First-principles data

With MACE-MPA-0 (machine-learned potential), we obtain for CoCuGeSi (Pm) (+1.6% uniaxial strain along [010], other dimensions held) a ΔE vs. the undeformed cell of 1.372 meV/atom and a uniaxial stress (+ tensile, − compressive) of 2.083 GPa.
With PET-OMat-S (machine-learned potential), we obtain for ordered NiGe₀.₂₅Si₀.₇₅ (#6) (biaxially strained by +2.4% in the (001) plane) a ΔE vs. the undeformed cell of 9.612 meV/atom and a ⟨σ∥⟩ (tension positive) of 4.911 GPa.
Calculations on TiRu3O8 (Immm) (+1.6% biaxial strain in the (001) plane, other dimensions held) with PET-OMat-S (machine-learned potential) yield a ΔE vs. the undeformed cell of 9.991 meV/atom and a ⟨σ∥⟩ (tension positive) of 8.902 GPa.
Calculations on ordered Cd₀.₈Hg₀.₂Se (#119) (biaxially strained by +3% in the (100) plane) with PBEsol yield a ΔE vs. the undeformed cell of 11.59 meV/atom and a ⟨σ∥⟩ (tension positive) of 2.271 GPa.
With PBE, we obtain for a two-dimensional (2D) nanosheet of Hf₂PtS₅Se (+1% in-plane uniaxial strain perpendicular to the shortest lattice vector) a ΔE vs. the undeformed cell of 0.519 meV/atom and an in-plane uniaxial stress (+ tensile, − compressive) of 0.511 N/m.
Calculations on a two-dimensional (2D) nanosheet of SnZrF₆ (biaxial in-plane strain ε = -1%) with PET-OMat-S+D3(BJ) (machine-learned potential) yield a ΔE vs. the undeformed cell of 1.048 meV/atom and an average in-plane stress σ2D (+ tensile, − compressive) of -0.651 N/m.
With PET-OMAD-S (machine-learned potential), we obtain for Mo₂Re₂ZnAl (#8) (biaxially strained by +2.4% in the (100) plane) a ΔE vs. the undeformed cell of 12.31 meV/atom and a ⟨σ∥⟩ (tension positive) of 5.640 GPa.
Calculations on ordered Al₀.₅In₀.₅P₀.₅As₀.₅ (#160) (biaxially strained by +1.6% in the (11-20) plane) with r2SCAN (remark: doubtful: it includes the strain energy of another functional's geometry) yield a ΔE vs. the undeformed cell of 11.81 meV/atom.
With GFN1-xTB (tight binding), we obtain for Ti₆CN₅ (#12) (biaxially strained by +3% in the (001) plane) a ΔE vs. the undeformed cell of 21.41 meV/atom and a ⟨σ∥⟩ (tension positive) of 10.77 GPa.
With PET-MAD-S 1.6 (machine-learned potential), we obtain for Ti₂Nb₃N₅ (#12) (uniaxially strained by -1% along [100]) a ΔE vs. the undeformed cell of 0.790 meV/atom and a uniaxial stress (+ tensile, − compressive) of -2.440 GPa.
Calculations on TiPt₃Si₄ (#6) (biaxially strained by -0.75% in the (001) plane) with r2SCAN yield a ΔE vs. the undeformed cell of 1.387 meV/atom and a ⟨σ∥⟩ (tension positive) of -1.924 GPa.
Calculations on a two-dimensional (2D) nanosheet of WSSe (biaxial in-plane strain ε = -1%) with GFN1-xTB (tight binding) yield a ΔE vs. the undeformed cell of 2.523 meV/atom and an average in-plane stress σ2D (+ tensile, − compressive) of -1.359 N/m.
Calculations on Sn₂BiSb₃Te₈ (#8) (ε_biax = +1.5% in the (100) plane, all other strains zero) with rev-vdW-DF2 yield a ΔE vs. the undeformed cell of 4.089 meV/atom and a ⟨σ∥⟩ (tension positive) of 1.294 GPa.
Calculations on GeSi₂O₆ (#21) (uniaxially strained by -1% along [100]) with MACE-MPA-0 (machine-learned potential) yield a ΔE vs. the undeformed cell of 0.584 meV/atom and a uniaxial stress (+ tensile, − compressive) of -1.249 GPa.
Calculations on ordered In₀.₂₅Ga₀.₅Al₀.₂₅P (#6) (biaxially strained by +1% in the (010) plane) with PBEsol yield a ΔE vs. the undeformed cell of 2.221 meV/atom and a ⟨σ∥⟩ (tension positive) of 1.610 GPa.
Calculations on ordered AgAl₀.₅In₀.₅Te₂ (#82) (ε_biax = +1.6% in the (001) plane, all other strains zero) with r2SCAN yield a ΔE vs. the undeformed cell of 4.646 meV/atom and a ⟨σ∥⟩ (tension positive) of 1.407 GPa.
Calculations on ordered Ge₀.₁Si₀.₉ (#160) (uniaxially strained by -1% along [1-100]) with SevenNet-0 (machine-learned potential) yield a ΔE vs. the undeformed cell of 0.807 meV/atom and a uniaxial stress (+ tensile, − compressive) of -1.249 GPa.
Calculations on HgAs₂O₆ (#162) (biaxially strained by +1.5% in the (0001) plane) with PET-OMat-S (machine-learned potential) yield a ΔE vs. the undeformed cell of 5.670 meV/atom and a ⟨σ∥⟩ (tension positive) of 4.939 GPa.
Calculations on Sr₂MgWO₆ (strontium magnesium tungstate) (#225) (ε_biax = +3.6% in the (001) plane, all other strains zero) with PET-MAD-S 1.6 (machine-learned potential) yield a ΔE vs. the undeformed cell of 29.63 meV/atom and a ⟨σ∥⟩ (tension positive) of 9.675 GPa.
With MEAM (force field), we obtain for Mn₃Fe₄Co (#12) (uniaxially strained by +1% along [100]) a ΔE vs. the undeformed cell of 0.654 meV/atom and a uniaxial stress (+ tensile, − compressive) of 1.790 GPa.
Calculations on Zr₂Nb₃C₂N₃ (#160) (biaxially strained by +2% in the (11-20) plane) with PET-OMat-S (machine-learned potential) yield a ΔE vs. the undeformed cell of 13.13 meV/atom and a ⟨σ∥⟩ (tension positive) of 8.825 GPa.
Calculations on a two-dimensional (2D) nanosheet of NbOS (biaxial in-plane strain ε = +2.4%) with PET-OMat-S (machine-learned potential) yield a ΔE vs. the undeformed cell of 19.04 meV/atom and an average in-plane stress σ2D (+ tensile, − compressive) of 4.359 N/m.
Calculations on RhIrO₄ (#65) (strained +2.25% in shear between [100] and [001]) with PET-OMat-S (machine-learned potential) yield a ΔE vs. the undeformed cell of 1.921 meV/atom and a shear stress of 2.543 GPa.
With EDIP (force field), we obtain for 4H-SiC (P63mc) (+0.8% biaxial strain in the (11-20) plane) a ΔE vs. the undeformed cell of 2.032 meV/atom and a ⟨σ∥⟩ (tension positive) of 3.878 GPa.